Relaxed structures from a DFT study of an ordered monolayer of the phosphonic acid C10H6F17O3P (R-PO(OH)2 → RPO3H* + H*, R = 1H,1H,2H,2H-perfluorodecyl, H* on a surface anion) on bare rutile TiO2(110)

They can include metastable forms, forms that only their symmetry keeps from distorting, and reference structures, such as a clean host or a free molecule. Many lattices were held, and may come from another functional. Learned potentials proposed many of the starting structures, and made any amorphous part.

A slab (20 C, 34 F, 18 H, 45 O, 2 P and 18 Ti atoms), relaxed in rev-vdW-DF2 with the first 27 atoms held:
137
Lattice="7.142 5.2301 0 -3.8299 5.23 0 0 0 48" pbc="T T F"
H -3.136 5.734 1
H -0.756 7.477 1
H 1.625 9.221 1
H -0.01 4.998 1.433
H 2.371 6.741 1.433
O -1.346 6.812 1.391
H 4.751 8.485 1.433
O 1.035 8.555 1.391
O 3.415 10.299 1.391
O -1.915 2.615 2.001
O 0.466 4.358 2.001
O 2.846 6.102 2.001
Ti 0 0 3.27
Ti 2.381 1.743 3.27
O 0.441 1.895 3.27
Ti -0.725 3.487 3.27
Ti 4.761 3.487 3.27
O 2.821 3.639 3.27
O -1.89 5.078 3.27
Ti 1.656 5.23 3.27
O 5.202 5.382 3.27
O 0.491 6.821 3.27
Ti 4.037 6.973 3.27
O 2.871 8.565 3.27
O -1.915 2.615 4.538
O 0.466 4.358 4.538
O 2.846 6.102 4.538
O -3.805 5.205 5.313
O -1.422 6.949 5.299
O 0.969 8.697 5.309
O 0.045 2.445 6.534
O 2.427 4.191 6.533
O 4.81 5.938 6.531
Ti -0.23 7.828 6.502
Ti -1.895 2.593 6.581
Ti 0.491 4.343 6.572
O -1.452 4.488 6.564
Ti -2.63 6.073 6.561
Ti 2.876 6.082 6.601
O 0.935 6.236 6.57
O 3.311 7.977 6.573
Ti 2.162 9.58 6.587
O -1.423 6.958 7.835
O 4.763 3.496 7.872
O -3.814 5.218 7.873
O 0.508 4.307 8.532
O 2.918 6.071 8.548
O 5.264 7.79 8.559
Ti -0.68 3.402 9.714
O 0.551 6.785 9.73
Ti -1.399 6.876 9.743
O -1.855 5.021 9.807
Ti 1.767 5.243 9.833
Ti 0.941 8.686 9.792
O 0.501 1.88 9.855
O 2.806 3.586 9.872
O 5.218 5.345 9.892
O 2.872 8.53 9.898
Ti 3.328 10.427 9.904
Ti 4.037 6.92 10.031
O 2.845 6.073 11.095
O -1.844 2.622 11.153
O 0.47 4.373 11.198
H -0.129 4.993 11.687
O -3.784 5.243 11.791
O -1.134 6.767 11.758
O 0.736 8.518 11.9
H -1.883 3.149 12.061
H 1.612 3.89 12.439
P 3.386 2.597 12.635
H 1.998 8.743 12.901
O 2.302 3.634 13.132
O -1.948 4.137 13.215
P -3.342 4.719 13.185
O 2.735 8.842 13.588
H 1.157 6.577 13.84
H 0.799 1.744 13.908
H 6.286 6.391 14.115
C 0.171 6.995 14.112
C 0.204 0.894 14.278
H -0.507 6.14 14.279
H 4.758 3.512 15.191
C 0.274 7.873 15.365
H 3.115 3.021 15.664
C 0.472 0.622 15.76
H -2.279 5.805 15.975
F 0.17 2.964 16.145
H 3.352 10.122 16.078
F 2.078 6.539 16.194
C 0.856 7.085 16.528
C -0.155 1.708 16.623
F 5.608 6.843 16.588
F 0.03 6.023 16.855
F 2.191 8.729 17.585
C 1.059 7.98 17.795
F 3.824 3.605 17.887
C 0.325 1.626 18.104
F 1.618 2.08 18.125
F 0.325 0.307 18.47
F -0.717 3.691 18.711
F 2.145 6.253 19.026
C -0.489 2.426 19.172
C 1.22 7.247 19.164
F 5.453 7.033 19.346
F 0.022 6.688 19.503
F 5.009 4.231 20.121
C 1.68 8.209 20.333
F 3.043 8.277 20.334
F 1.231 3.495 20.437
C 0.28 2.521 20.552
F 0.898 1.325 20.786
F -1.251 4.047 21.528
C 1.195 7.729 21.741
C -0.624 2.86 21.788
F 1.393 6.383 21.835
F 3.689 2.766 21.85
F 5.581 7.109 21.934
F 6.046 4.487 22.622
C 1.942 8.419 22.939
C 0.157 2.969 23.15
F 1.035 4.011 23.081
F 3.121 7.763 23.145
F 0.859 1.813 23.345
F -1.591 4.243 24.19
F 4.004 4.161 24.214
C 1.115 8.405 24.27
C -0.757 3.183 24.405
F 0.488 7.198 24.401
F -1.504 2.061 24.613
F 2.748 9.73 25.423
C 1.969 8.632 25.558
C 0.023 3.467 25.734
F 0.664 4.652 25.685
F 2.752 7.563 25.816
F 0.923 2.489 25.983
F 1.136 8.816 26.608
F -0.871 3.503 26.75

A slab (20 C, 34 F, 18 H, 45 O, 2 P and 18 Ti atoms), relaxed in rev-vdW-DF2 with the first 27 atoms held:
137
Lattice="7.142 5.2301 0 -3.8299 5.23 0 0 0 48" pbc="T T F"
H -3.136 5.734 1
H -0.756 7.477 1
H 1.625 9.221 1
H -0.01 4.998 1.433
H 2.371 6.741 1.433
O -1.346 6.812 1.391
H 4.751 8.485 1.433
O 1.035 8.555 1.391
O 3.415 10.299 1.391
O -1.915 2.615 2.001
O 0.466 4.358 2.001
O 2.846 6.102 2.001
Ti 0 0 3.27
Ti 2.381 1.743 3.27
O 0.441 1.895 3.27
Ti -0.725 3.487 3.27
Ti 4.761 3.487 3.27
O 2.821 3.639 3.27
O -1.89 5.078 3.27
Ti 1.656 5.23 3.27
O 5.202 5.382 3.27
O 0.491 6.821 3.27
Ti 4.037 6.973 3.27
O 2.871 8.565 3.27
O -1.915 2.615 4.538
O 0.466 4.358 4.538
O 2.846 6.102 4.538
O -3.802 5.222 5.309
O -1.427 6.958 5.304
O 0.959 8.708 5.301
O 0.038 2.452 6.543
O 2.429 4.203 6.546
O 4.799 5.94 6.548
Ti -0.242 7.83 6.507
Ti 2.162 9.593 6.545
Ti 0.488 4.346 6.556
O -1.453 4.497 6.565
Ti -2.623 6.087 6.594
Ti 2.863 6.095 6.628
O 0.926 6.24 6.559
Ti 5.236 7.829 6.575
O 3.307 7.984 6.55
O -1.426 6.978 7.849
O -3.814 5.215 7.868
O 0.962 8.707 7.853
O 0.503 4.333 8.527
O 5.216 7.811 8.548
O 2.869 6.115 8.574
Ti -0.718 3.445 9.678
Ti 0.965 8.683 9.746
O 0.473 1.904 9.8
O 2.842 3.646 9.819
O -1.867 5.073 9.837
O 0.511 6.795 9.769
Ti -1.429 6.944 9.801
Ti 0.002 0.008 9.886
Ti 1.71 5.232 9.875
O 5.204 5.362 9.867
O 2.893 8.556 9.903
Ti 4.008 6.915 10.022
O -1.845 2.613 11.128
O 0.425 4.357 11.121
O 2.839 6.045 11.145
O 0.037 0.094 11.793
O -1.269 7.094 11.81
O 0.879 8.508 11.848
H -0.104 4.673 11.891
H -1.846 3.151 12.01
P 3.487 2.76 12.644
H 2.761 4.804 12.621
H 2.194 8.655 12.822
O -1.81 4.285 13.097
P -3.249 4.755 13.123
O 2.731 4.023 13.242
O 2.95 8.752 13.485
H 1.111 6.48 13.688
H 0.737 1.734 14.019
C 0.202 6.995 14.049
H -0.557 6.21 14.196
H 6.301 6.216 14.302
C 0.247 0.804 14.35
H 1.191 8.585 15.188
C 0.494 7.748 15.351
H 3.4 2.929 15.784
C -3.15 5.625 15.759
H -2.054 5.641 15.859
F 2.311 6.285 15.868
H 3.669 9.829 15.996
C 1.134 6.81 16.364
F 0.214 2.635 16.464
F 0.305 5.731 16.618
C 0.08 1.306 16.818
F 5.867 6.295 16.951
F 2.597 8.274 17.519
C 1.461 7.526 17.717
F 4.264 3.152 18.007
F 2.017 1.689 18.094
C 0.781 1.105 18.196
F -2.877 4.989 18.381
F 2.573 5.614 18.608
C 1.699 6.604 18.955
F -0.291 2.978 19.208
F 0.509 6.034 19.303
C 0.074 1.686 19.46
F 6.095 6.178 19.7
F 3.637 7.421 20.106
C 2.277 7.376 20.208
F 1.797 8.654 20.218
F 1.933 2.648 20.605
C 1.003 1.658 20.735
F -2.19 5.681 20.779
F 2.057 5.356 21.455
C 1.887 6.706 21.568
F 0.57 6.974 21.809
F -0.479 3.018 22.005
C 0.249 1.863 22.093
F 6.544 6.042 22.284
F 3.007 8.535 22.65
F 3.905 6.517 22.826
C 2.729 7.207 22.797
C 1.194 1.946 23.347
F 1.943 3.084 23.264
F -1.802 6.094 23.34
F 1.362 5.798 24.169
C 1.987 7.012 24.164
F 1.051 7.996 24.3
C 0.44 1.954 24.72
F -0.515 2.931 24.709
F -0.163 0.745 24.909
C 2.917 7.068 25.418
F 3.672 8.191 25.396
F 3.728 5.99 25.473
F 1.878 3.453 25.948
C 1.355 2.209 25.965
F -1.467 6.539 26.014
F 2.147 7.083 26.53
F 0.6 2.076 27.08

A slab (20 C, 34 F, 18 H, 45 O, 2 P and 18 Ti atoms), relaxed in rev-vdW-DF2 with the first 27 atoms held:
137
Lattice="7.142 5.2301 0 -3.8299 5.23 0 0 0 48" pbc="T T F"
H -3.136 5.734 1
H -0.756 7.477 1
H 1.625 9.221 1
H -0.01 4.998 1.433
H 2.371 6.741 1.433
O -1.346 6.812 1.391
H 4.751 8.485 1.433
O 1.035 8.555 1.391
O 3.415 10.299 1.391
O -1.915 2.615 2.001
O 0.466 4.358 2.001
O 2.846 6.102 2.001
Ti 0 0 3.27
Ti 2.381 1.743 3.27
O 0.441 1.895 3.27
Ti -0.725 3.487 3.27
Ti 4.761 3.487 3.27
O 2.821 3.639 3.27
O -1.89 5.078 3.27
Ti 1.656 5.23 3.27
O 5.202 5.382 3.27
O 0.491 6.821 3.27
Ti 4.037 6.973 3.27
O 2.871 8.565 3.27
O -1.915 2.615 4.538
O 0.466 4.358 4.538
O 2.846 6.102 4.538
O -3.804 5.216 5.311
O -1.425 6.957 5.309
O 0.96 8.704 5.308
O 0.037 2.442 6.537
O 2.434 4.199 6.54
O 4.805 5.938 6.545
Ti -0.238 7.829 6.53
Ti 2.149 9.584 6.527
Ti -1.902 2.601 6.611
Ti 0.488 4.336 6.614
O -1.458 4.499 6.569
Ti -2.612 6.092 6.552
Ti 2.865 6.093 6.604
O 0.925 6.243 6.567
O 3.304 7.989 6.56
O -3.816 5.223 7.875
O -1.438 6.979 7.854
O 0.954 8.713 7.861
O 0.504 4.299 8.529
O 2.886 6.098 8.552
O 5.238 7.814 8.557
Ti -0.761 3.41 9.823
Ti -3.824 5.222 9.796
Ti 1.734 5.232 9.796
O 0.515 6.785 9.756
Ti -1.429 6.944 9.786
Ti 0.979 8.662 9.753
O 0.48 1.9 9.86
O 2.845 3.619 9.868
O -1.865 5.071 9.851
O 5.212 5.342 9.884
O 2.891 8.548 9.895
Ti 4.051 6.922 10.071
O -1.878 2.628 11.139
O 0.437 4.404 11.142
O 2.835 6.022 11.133
H -0.051 5.023 11.727
O 0.023 0.065 11.786
O -1.213 6.99 11.846
O 0.898 8.455 11.882
H -1.806 3.509 12.517
H 2.705 4.78 12.474
P 3.473 2.744 12.652
H 2.061 8.654 12.852
O 2.683 4.028 13.141
P -3.413 4.776 13.144
O -1.938 4.23 13.237
O 2.781 8.827 13.573
H 0.801 1.75 13.91
H 1.091 6.588 13.891
H -0.847 1.176 14.166
C 0.142 7.09 14.151
C 0.216 0.901 14.298
H -0.596 6.288 14.307
H 4.828 3.55 15.243
C 0.308 7.94 15.414
H 3.173 3.132 15.736
C 0.518 0.603 15.767
H -2.229 5.826 15.965
H 3.441 10.079 16.071
F 0.097 2.921 16.186
F 2.079 6.537 16.191
C 0.873 7.103 16.55
C -0.142 1.643 16.66
F 5.627 6.701 16.656
F 0.022 6.05 16.848
F 2.262 8.667 17.662
C 1.107 7.944 17.848
F 3.899 3.597 17.979
C 0.383 1.572 18.125
F 1.636 2.125 18.123
F -3.337 5.479 18.46
F -0.763 3.552 18.803
F 2.129 6.123 18.999
C -0.463 2.288 19.225
C 1.246 7.146 19.184
F 5.518 6.824 19.388
F 0.026 6.62 19.499
F 5.156 4.094 20.218
C 1.746 8.037 20.393
F 3.11 8.021 20.412
F 1.221 3.393 20.507
C 0.308 2.382 20.603
F 0.971 1.206 20.809
F -1.275 3.829 21.613
C -0.604 2.661 21.847
F 1.335 6.184 21.833
C 1.212 7.541 21.778
F -0.109 7.878 21.871
F 5.637 6.874 21.974
F 2.343 9.437 22.725
C 1.976 8.154 23.008
C 0.174 2.769 23.211
F 1.003 3.852 23.17
F 3.103 7.416 23.225
F 0.929 1.642 23.376
F 4.053 3.965 24.249
F -1.642 3.922 24.269
C 1.118 8.169 24.319
F 0.438 6.989 24.426
C -0.75 2.907 24.468
F 5.709 6.971 24.65
F 2.782 9.413 25.516
C 1.95 8.352 25.63
C 0.01 3.211 25.803
F 0.551 4.447 25.789
F 2.677 7.249 25.903
F 0.991 2.306 26.021
F 1.1 8.574 26.658
F -0.878 3.142 26.821

A slab (20 C, 34 F, 18 H, 45 O, 2 P and 18 Ti atoms), relaxed in rev-vdW-DF2 with the first 27 atoms held:
137
Lattice="-8.5913 1.7433 0 1.4492 -6.9734 0 0 0 48" pbc="T T F"
H -6.449 -4.726 1
H -4.068 -2.983 1
H -1.687 -1.239 1
H -3.322 -5.462 1.433
H -0.941 -3.719 1.433
O -4.658 -3.648 1.391
O -2.277 -1.905 1.391
H -7.152 -0.232 1.433
O -8.488 1.582 1.391
O -0.466 -4.358 2.001
O -6.676 -0.872 2.001
O -4.296 0.872 2.001
O -5.202 -5.382 3.27
Ti -1.656 -5.23 3.27
O -2.821 -3.639 3.27
Ti -4.761 -3.487 3.27
Ti 0.725 -3.487 3.27
O -6.701 -3.335 3.27
O -0.441 -1.895 3.27
Ti -2.381 -1.743 3.27
O -4.321 -1.591 3.27
Ti -5.486 0 3.27
Ti 0 0 3.27
O -1.94 0.152 3.27
O -0.466 -4.358 4.538
O -6.676 -0.872 4.538
O -4.296 0.872 4.538
O -4.745 -3.479 5.309
O -2.368 -1.74 5.322
O -8.587 1.736 5.31
Ti -5.949 -4.365 6.503
O -2.393 -4.207 6.54
Ti -3.552 -2.593 6.546
O -0.021 -2.465 6.547
O -6.224 1.028 6.536
O -0.897 -6.255 6.561
Ti -2.837 -6.086 6.595
Ti -0.459 -4.37 6.578
O -7.104 -2.769 6.559
O -4.725 -1.026 6.57
Ti -6.667 -0.866 6.628
Ti -1.176 -0.89 6.588
O -7.128 -5.226 7.857
O -4.726 -3.519 7.863
O -2.371 -1.758 7.899
O -2.843 -6.07 8.54
O -0.485 -4.325 8.539
O -6.689 -0.826 8.537
Ti -4.777 -3.493 9.738
Ti 1.396 -6.954 9.789
Ti 0.667 -3.505 9.767
O -6.685 -3.282 9.753
Ti -5.412 0.096 9.833
O -1.959 0.162 9.822
O -5.234 -5.402 9.881
O -2.831 -3.611 9.947
O -0.434 -1.862 9.911
Ti -2.414 -1.728 9.878
O -4.349 -1.603 9.878
Ti -1.657 -5.211 10.042
O -0.407 -4.327 11.102
O -4.306 0.873 11.092
O -6.626 -0.889 11.228
H -6.099 -1.608 11.645
O -7.195 -4.964 11.784
O -5.014 -3.594 11.889
O -2.413 -1.623 11.899
H -0.409 -3.513 12.403
H -6.704 0.33 12.426
P -5.977 -4.578 12.62
H -3.735 -3.559 12.809
O -6.675 1.094 13.094
O -0.551 -2.873 13.206
P -2.006 -2.301 13.199
O -3.001 -3.481 13.515
H -6.24 -2.665 14.011
C -6.497 -3.731 14.127
H -3.884 -0.114 14.066
H 0.995 -5.521 14.171
H -1.393 -0.352 14.425
C -2.069 -1.197 14.621
C -3.501 -0.723 14.905
H -4.168 -1.587 15.032
C -5.867 -4.31 15.395
H -4.768 -4.249 15.369
H -6.126 -5.372 15.513
H -1.654 -1.778 15.462
F -1.628 -5.597 15.965
C -3.693 0.157 16.138
F -5.047 0.414 16.252
F 0.854 -5.237 16.611
C -6.364 -3.551 16.606
F -5.937 -2.237 16.56
F -3.534 -1.785 17.503
C -3.183 -0.463 17.495
F -1.815 -0.413 17.494
C -5.879 -4.211 17.932
F -4.511 -4.189 17.923
F -7.735 1.453 17.903
F -1.865 -5.456 18.806
F -5.061 0.151 18.837
C -3.7 0.207 18.823
F 0.835 -5.316 19.242
C -6.395 -3.555 19.254
F -5.995 -2.253 19.271
F -3.555 -1.785 20.134
C -3.176 -0.477 20.154
F -1.816 -0.439 20.184
F -7.696 1.394 20.516
C -5.878 -4.267 20.558
F -4.516 -4.196 20.572
F -1.863 -5.493 21.519
F -5.084 0.147 21.451
C -3.72 0.18 21.481
F 0.805 -5.439 21.868
C -6.427 -3.642 21.89
F -6.064 -2.331 21.946
F -3.628 -1.848 22.748
C -3.259 -0.539 22.812
F -1.902 -0.494 22.926
F -7.767 1.299 23.146
C -5.911 -4.372 23.186
F -4.547 -4.337 23.198
F -5.225 -0.027 24.069
C -3.869 0.079 24.12
F -2.085 -5.574 24.2
F 0.814 -5.433 24.52
C -6.418 -3.747 24.528
F -5.94 -2.477 24.644
F -3.358 -1.947 25.37
C -3.392 -0.6 25.461
C -5.977 -4.522 25.818
F -2.163 -0.17 25.808
F -7.899 1.188 25.825
F -4.631 -4.558 25.924
F -4.259 -0.252 26.441
F -6.477 -3.866 26.891

A slab (10 C, 17 F, 10 H, 29 O, 1 P and 12 Ti atoms), relaxed in rev-vdW-DF2 with the first 18 atoms held:
79
Lattice="4.7614 3.4867 0 -3.8299 5.23 0 0 0 48" pbc="T T F"
H -3.136 5.734 1
H -0.756 7.477 1
H -0.01 4.998 1.433
H 2.371 6.741 1.433
O -1.346 6.812 1.391
O 1.035 8.555 1.391
O -1.915 2.615 2.001
O 0.466 4.358 2.001
Ti 0 0 3.27
Ti 2.381 1.743 3.27
O 0.441 1.895 3.27
Ti -0.725 3.487 3.27
O 2.821 3.639 3.27
O -1.89 5.078 3.27
Ti 1.656 5.23 3.27
O 0.491 6.821 3.27
O -1.915 2.615 4.538
O 0.466 4.358 4.538
O -3.813 5.236 5.319
O -1.446 6.973 5.315
Ti 0.472 4.366 6.526
O 0.92 6.256 6.528
Ti -0.249 7.839 6.544
O 0.047 2.473 6.582
O 2.403 4.197 6.56
O -1.467 4.509 6.557
Ti -2.619 6.104 6.563
Ti -1.908 2.608 6.671
O 4.748 3.493 7.871
O -1.397 6.939 7.886
O 0.463 4.447 8.533
O 2.816 6.111 8.551
O 0.459 1.956 9.725
Ti -0.023 0.075 9.778
Ti -0.684 3.573 9.772
Ti 2.386 1.794 9.854
O 2.793 3.654 9.886
O -1.953 5.047 9.873
Ti 1.559 5.249 9.957
O 0.523 6.888 9.968
O 0.432 4.354 11.049
O -1.834 2.577 11.231
H -1.276 1.863 11.654
O -0.082 0.492 11.849
O -1.594 6.81 11.817
H -2.029 3.825 12.376
P -2.594 5.958 12.63
O -2.004 4.561 13.066
H 1.993 3.406 13.551
H 0.22 3.559 13.572
C 1.079 3.11 14.093
C 0.973 1.576 14.19
H -0.002 1.261 14.595
F 0.324 5.788 14.75
H -2.083 6.413 14.87
F 2.456 5.645 15.314
C 1.148 3.664 15.499
C 1.195 5.22 15.643
F 2.279 3.18 16.131
F 0.057 3.226 16.222
F 1.212 7.971 16.457
C 0.811 5.712 17.094
F -0.553 5.776 17.154
C 1.399 7.105 17.502
F -2.029 3.464 17.724
F 1.253 4.8 18.004
F 0.65 1.18 18.267
F 3.285 2.757 18.599
C 0.771 7.711 18.812
C -3.293 5.541 19.315
F -2.044 5.231 19.773
F 0.872 6.767 19.794
F 3.36 5.043 19.957
F 0.86 3.156 20.223
C -0.246 1.039 20.462
C 0.519 2.224 21.139
F 4.209 3.622 21.44
F 1.631 1.798 21.774
F -0.305 2.794 22.05

A slab (10 C, 17 F, 10 H, 29 O, 1 P and 12 Ti atoms), relaxed in rev-vdW-DF2 with the first 18 atoms held:
79
Lattice="4.7614 3.4867 0 -3.8299 5.23 0 0 0 48" pbc="T T F"
H -3.136 5.734 1
H -0.756 7.477 1
H -0.01 4.998 1.433
H 2.371 6.741 1.433
O -1.346 6.812 1.391
O 1.035 8.555 1.391
O -1.915 2.615 2.001
O 0.466 4.358 2.001
Ti 0 0 3.27
Ti 2.381 1.743 3.27
O 0.441 1.895 3.27
Ti -0.725 3.487 3.27
O 2.821 3.639 3.27
O -1.89 5.078 3.27
Ti 1.656 5.23 3.27
O 0.491 6.821 3.27
O -1.915 2.615 4.538
O 0.466 4.358 4.538
O -3.811 5.239 5.314
O -1.44 6.972 5.318
Ti -1.911 2.619 6.526
O 0.914 6.251 6.528
Ti -0.235 7.85 6.546
O 0.024 2.455 6.581
O 2.428 4.215 6.559
O -1.461 4.512 6.558
Ti -2.628 6.099 6.562
Ti 0.482 4.36 6.67
O 2.396 1.768 7.871
O 0.965 8.67 7.885
O 2.778 6.135 8.533
O 0.481 4.396 8.553
O 0.396 1.904 9.726
Ti 2.338 1.798 9.778
Ti -0.801 3.478 9.768
Ti 4.735 3.505 9.855
O 2.834 3.676 9.885
O -1.827 5.133 9.873
Ti 1.685 5.333 9.959
O 0.438 6.818 9.969
O -1.884 2.653 11.051
O 0.495 4.274 11.232
H 1.01 3.531 11.656
O 1.97 1.968 11.84
O -3.617 5.335 11.822
H -0.635 4.818 12.371
P -2.488 6.019 12.626
O -1.348 5.02 13.058
H -1.121 2.484 13.516
H 3.36 4.224 13.695
C -0.873 1.602 14.127
C 0.64 1.322 14.19
H 1.206 2.199 14.541
F 1.199 4.612 14.918
H -2.987 5.734 14.899
F 1.514 6.769 15.295
C 3.391 5.316 15.539
C 1.856 5.51 15.719
F -0.76 2.936 16.083
F 3.736 4.228 16.324
F -0.864 5.763 16.575
C 1.388 5.297 17.211
F 1.276 3.956 17.433
C 0.038 6.002 17.578
F 0.274 7.342 17.654
F 2.342 5.793 18.045
F 1.126 1.229 18.392
F -0.963 4.244 18.84
C -0.571 5.541 18.951
C -1.805 6.395 19.421
F 2.45 2.426 19.722
F 0.406 5.626 19.901
F -0.822 1.674 20.275
F -3.091 4.611 20.37
C -2.545 5.822 20.677
C 0.121 1.486 21.222
F 0.573 2.689 21.639
F -1.642 5.657 21.688
F -0.443 0.851 22.275

A slab (10 C, 17 F, 10 H, 29 O, 1 P and 12 Ti atoms), relaxed in rev-vdW-DF2 with the first 18 atoms held:
79
Lattice="-6.2106 3.4867 0 -4.7614 -3.4867 0 0 0 48" pbc="T T F"
H -10.278 0.504 1
H -7.898 2.247 1
H -7.152 -0.232 1.433
H -4.771 1.511 1.433
O -8.488 1.582 1.391
O -6.107 3.325 1.391
O -6.676 -0.872 2.001
O -4.296 0.872 2.001
Ti -2.381 -1.743 3.27
O -4.321 -1.591 3.27
O -9.032 -0.152 3.27
Ti -5.486 0 3.27
Ti 0 0 3.27
O -1.94 0.152 3.27
O -6.651 1.591 3.27
Ti -3.105 1.743 3.27
O -6.676 -0.872 4.538
O -4.296 0.872 4.538
O -8.559 1.72 5.314
O -6.18 3.461 5.312
O -4.708 -1.034 6.523
O -2.34 0.696 6.523
Ti -9.747 0.849 6.54
Ti -4.271 0.849 6.538
Ti -6.642 -0.889 6.634
O -8.592 -0.738 6.579
O -6.212 1.005 6.58
Ti -7.36 2.617 6.57
O -4.758 -3.474 7.877
O -8.581 1.735 7.873
O -6.601 -0.958 8.539
O -4.241 0.819 8.533
O -6.582 1.544 9.737
O -9 -0.202 9.836
Ti -8.515 1.649 9.777
Ti -3.051 1.655 9.776
Ti -5.354 0.001 9.933
O -1.915 0.102 9.895
Ti -6.156 3.448 9.873
O -4.271 -1.64 9.951
O -4.224 0.849 11.081
O -6.713 -0.803 11.157
H -7.259 -0.134 11.646
O -8.212 1.527 11.827
O -6.341 3.277 11.864
H -3.135 0.474 12.275
P -1.345 -0.798 12.617
O -2.433 0.282 12.976
H -5.857 0.398 13.577
H -4.903 1.779 14.171
C -7.064 2.126 14.247
C -5.833 1.21 14.324
H -7.957 1.615 14.645
H -0.705 -0.457 14.861
F -4.549 -1.416 15.337
F -3.444 0.47 15.735
C -5.82 0.565 15.699
F -6.908 -0.283 15.815
C -4.552 -0.253 16.074
F -5.944 1.536 16.677
F -2.436 -1.766 17.14
C -4.456 -0.593 17.608
F -4.24 -2.956 17.66
C -3.544 -1.815 17.938
F -5.699 -0.863 18.094
F -3.955 0.503 18.251
F -8.143 -0.376 18.89
C -3.071 -1.847 19.437
F -2.017 -0.99 19.571
C -8.836 0.213 19.905
F -4.094 -1.428 20.239
F -9.953 -0.527 20.166
F -6.672 0.62 20.819
F -2.665 1.375 21.004
C -7.925 0.225 21.178
C -7.791 -1.159 21.892
F -8.431 1.113 22.086
F -4.188 1.965 22.48
F -6.836 -1.066 22.845

A slab (20 C, 34 F, 22 H, 71 O, 2 P and 30 Ti atoms), relaxed in rev-vdW-DF2 with the first 45 atoms held:
179
Lattice="11.9034 8.7167 0 -3.8299 5.23 0 0 0 48" pbc="T T F"
H -3.136 5.734 1
H -0.756 7.477 1
H 1.625 9.221 1
H 4.006 10.964 1
H 6.386 12.707 1
H -0.01 4.998 1.433
H 2.371 6.741 1.433
O -1.346 6.812 1.391
H 4.751 8.485 1.433
O 1.035 8.555 1.391
H 7.132 10.228 1.433
O 3.415 10.299 1.391
O 5.796 12.042 1.391
H 9.513 11.971 1.433
O 8.177 13.785 1.391
O -1.915 2.615 2.001
O 0.466 4.358 2.001
O 2.846 6.102 2.001
O 5.227 7.845 2.001
O 7.608 9.588 2.001
Ti 0 0 3.27
Ti 2.381 1.743 3.27
O 0.441 1.895 3.27
Ti -0.725 3.487 3.27
Ti 4.761 3.487 3.27
O 2.821 3.639 3.27
O -1.89 5.078 3.27
Ti 1.656 5.23 3.27
Ti 7.142 5.23 3.27
O 5.202 5.382 3.27
O 0.491 6.821 3.27
Ti 4.037 6.973 3.27
Ti 9.523 6.973 3.27
O 7.583 7.125 3.27
O 2.871 8.565 3.27
Ti 6.417 8.717 3.27
O 9.964 8.869 3.27
O 5.252 10.308 3.27
Ti 8.798 10.46 3.27
O 7.633 12.052 3.27
O -1.915 2.615 4.538
O 0.466 4.358 4.538
O 2.846 6.102 4.538
O 5.227 7.845 4.538
O 7.608 9.588 4.538
O -3.787 5.23 5.302
O -1.432 6.953 5.32
O 0.96 8.716 5.325
O 3.315 10.432 5.315
O 5.717 12.188 5.3
O 0.037 2.443 6.542
O 2.423 4.197 6.534
O 0.909 6.234 6.547
O 7.197 7.69 6.537
Ti -0.219 7.853 6.522
O 9.568 9.42 6.537
Ti 4.477 11.29 6.484
Ti 6.944 13.09 6.453
Ti -1.899 2.595 6.583
Ti 0.495 4.353 6.563
O -1.459 4.499 6.576
O 4.797 5.935 6.572
Ti -2.576 6.12 6.61
Ti 2.864 6.101 6.615
Ti 5.253 7.835 6.641
O 3.308 7.993 6.579
Ti 7.622 9.578 6.626
O 5.69 9.739 6.566
O 8.066 11.474 6.554
Ti 2.133 9.572 6.652
O 5.717 12.202 7.835
O 2.376 1.763 7.893
O 7.167 5.264 7.875
O 0.945 8.665 7.881
O 8.078 13.91 7.87
O 0.519 4.335 8.527
O 2.82 6.086 8.536
O 5.288 7.848 8.541
O 10.005 11.28 8.543
O 7.645 9.578 8.565
Ti -0.682 3.477 9.648
Ti 5.726 12.179 9.614
O -1.823 5.061 9.776
Ti -3.79 5.176 9.787
O 5.181 5.342 9.787
O 2.925 8.589 9.793
O 0.387 1.842 9.859
O 2.864 3.615 9.917
Ti 1.796 5.278 9.948
Ti 7.128 5.295 9.895
O 0.477 6.773 9.934
Ti -1.415 6.966 9.858
Ti 4.093 7.03 9.897
O 7.656 7.142 9.93
Ti 0.99 8.676 9.868
Ti 8.741 10.34 9.944
O 7.631 12.014 9.915
Ti 6.409 8.714 10.033
O 10.005 8.827 9.998
O 5.261 10.342 9.97
O 0.505 4.284 11.135
O 2.918 6.091 11.115
O 5.227 7.81 11.099
O 7.625 9.583 11.133
O -1.908 2.695 11.204
H -2.424 3.429 11.629
H 0.94 3.628 11.725
O -3.443 5.039 11.849
O 6.849 5.247 11.841
O 1.193 8.691 11.85
O 2.095 1.733 11.858
H -0.898 2.169 12.33
H 3.898 5.768 12.432
P 0.978 0.995 12.64
P 5.719 4.576 12.661
O -0.172 2.002 13.036
O 4.61 5.594 13.132
H -0.352 4.722 13.415
H 4.622 9.64 13.366
H 4.279 7.91 13.528
H -0.153 6.429 13.845
C 4.134 8.891 14.004
C -0.64 5.491 14.149
C -2.164 5.684 14.213
C 2.649 9.243 14.19
F 6.863 9.404 14.173
H -2.686 4.759 14.508
H 2.062 8.406 14.597
H 6.372 4.859 14.887
F 1.98 6.049 14.905
H 1.408 1.227 14.953
F 1.881 3.84 15.047
F 6.639 7.349 14.986
C 6.391 8.678 15.232
F 9.198 8.589 15.316
C 4.845 8.887 15.336
C -0.116 5.073 15.507
C 1.444 5.009 15.621
F -0.607 3.833 15.853
F 4.647 10.095 15.984
F 4.195 5.088 16.208
F 4.337 7.907 16.161
F -0.551 5.965 16.472
C 7.189 9.114 16.509
F 7.252 10.48 16.528
C 8.656 8.556 16.572
F 7.588 13.254 16.778
F 9.912 10.548 16.93
F 8.615 7.266 17.006
C 1.981 5.106 17.094
F 3.498 3.273 17.278
C 3.467 4.637 17.272
F 0.677 1.544 17.418
F 1.894 6.411 17.487
C 9.588 9.369 17.534
F 6.522 8.686 17.618
F 2.351 9.425 17.818
F 1.191 4.344 17.904
C 10.921 8.625 17.903
C 0.125 0.864 18.464
F -2.092 4.318 18.5
F 4.398 6.486 18.461
C 4.131 5.158 18.597
F 8.907 9.63 18.689
F 6.822 12.893 18.832
C 5.468 4.417 18.963
C -2.545 5.367 19.222
F -0.436 1.76 19.328
F 6.938 6.272 19.277
F -1.531 6.241 19.41
F 1.332 8.445 19.53
F 3.245 4.987 19.623
F 4.474 9.079 19.636
C 6.373 5.231 19.949
F -2.961 4.925 20.427
C 3.711 9.647 20.595
F 5.596 5.719 20.963
F 4.478 10.496 21.316
F 3.246 8.684 21.42
